First-principles data

Compound, Space group, Theory, Result
Ca3Pd7P4, C2/m, r2SCAN, interband ε2 (0.5 eV) 59; interband ε2 (0.75 eV) 39; interband ε2 (1 eV) 27; interband ε2 (1.25 eV) 20; interband ε2 (1.5 eV) 15; interband ε2 (2 eV) 13
NbV₂Al₂, "C2/m, #12", r2SCAN, interband ε2 (3 eV) 19; interband ε2 (5 eV) 9.3
Nb₂IrSi₂, "C2/m, #12", r2SCAN, interband ε2 (0.5 eV) 53; interband ε2 (0.75 eV) 45; interband ε2 (1 eV) 37; interband ε2 (1.25 eV) 34; interband ε2 (1.5 eV) 26; interband ε2 (2 eV) 26
MgAg₂Au, "P4/mmm, #123", r2SCAN, interband ε2 (0.5 eV) 51; interband ε2 (0.75 eV) 29; interband ε2 (1 eV) 14; interband ε2 (1.25 eV) 7.3; interband ε2 (1.5 eV) 6.1; interband ε2 (2 eV) 7.2
TiTaGe₂As₂, "P4mm, #99", r2SCAN, interband ε2 (3 eV) 27; interband ε2 (5 eV) 16
HfRhPtAu, "I-4m2, #119", r2SCAN, interband ε2 (0.5 eV) 13; interband ε2 (0.75 eV) 21; interband ε2 (1 eV) 31; interband ε2 (1.25 eV) 30; interband ε2 (1.5 eV) 24; interband ε2 (2 eV) 18
HfAu₄Al₃, "R-3m, #166", r2SCAN, interband ε2 (3 eV) 15; interband ε2 (5 eV) 5.0
Ru4Ga3Al, Pmmm, r2SCAN, interband ε2 (3 eV) 11; interband ε2 (5 eV) 5.5
Ta₂WCu, "P4/mmm, #123", r2SCAN, interband ε2 (3 eV) 18; interband ε2 (5 eV) 14
Ca₂RuIrSi₂, "P-4m2, #115", r2SCAN, interband ε2 (3 eV) 8.9; interband ε2 (5 eV) 6.4
La2IrAgC, P4/mmm, r2SCAN, interband ε2 (3 eV) 7.3; interband ε2 (5 eV) 7.3
MgIr3B, R-3m, r2SCAN, interband ε2 (3 eV) 16; interband ε2 (5 eV) 7.3
Ti₂MoC₂, "C2/m, #12", r2SCAN, interband ε2 (3 eV) 16; interband ε2 (5 eV) 11
Cu₂Ag₅Zn₄, "C2/m, #12", r2SCAN, interband ε2 (3 eV) 6.9; interband ε2 (5 eV) 3.9
LaIr₄Zn₈, "I4/mmm, #139", r2SCAN, interband ε2 (0.5 eV) 96; interband ε2 (0.75 eV) 70; interband ε2 (1 eV) 37; interband ε2 (1.25 eV) 21; interband ε2 (1.5 eV) 15; interband ε2 (2 eV) 8.6
Sc₂GaSi₂, "P4/mbm, #127", r2SCAN, interband ε2 (0.5 eV) 42; interband ε2 (0.75 eV) 38; interband ε2 (1 eV) 31; interband ε2 (1.25 eV) 23; interband ε2 (1.5 eV) 24; interband ε2 (2 eV) 24
Pd₃Pb₂As, "Cmc2₁, #36", r2SCAN, interband ε2 (3 eV) 14; interband ε2 (5 eV) 6.5
YPtCuGa2, P4/nmm, r2SCAN, interband ε2 (0.5 eV) 71; interband ε2 (0.75 eV) 50; interband ε2 (1 eV) 35; interband ε2 (1.25 eV) 21; interband ε2 (1.5 eV) 16; interband ε2 (2 eV) 12
DyMo6S8, R-3, r2SCAN, interband ε2 (3 eV) 14; interband ε2 (5 eV) 12
SrTiPt, "P4/nmm, #129", r2SCAN, interband ε2 (0.5 eV) 23; interband ε2 (0.75 eV) 16; interband ε2 (1 eV) 7.7; interband ε2 (1.25 eV) 9.9; interband ε2 (1.5 eV) 18; interband ε2 (2 eV) 14
Sc6GaS5, C2/m, r2SCAN, interband ε2 (0.5 eV) 25; interband ε2 (0.75 eV) 8.9; interband ε2 (1 eV) 6.3; interband ε2 (1.25 eV) 7.9; interband ε2 (1.5 eV) 12; interband ε2 (2 eV) 12
Y₂NbC₂, "C2/c, #15", r2SCAN, interband ε2 (3 eV) 9.5; interband ε2 (5 eV) 7.9
HfNbCAs, P-6m2, r2SCAN, interband ε2 (0.5 eV) 52; interband ε2 (0.75 eV) 40; interband ε2 (1 eV) 42; interband ε2 (1.25 eV) 36; interband ε2 (1.5 eV) 31; interband ε2 (2 eV) 19
Y₄AlGe₃, "Pmm2, #25", r2SCAN, interband ε2 (3 eV) 13; interband ε2 (5 eV) 9.5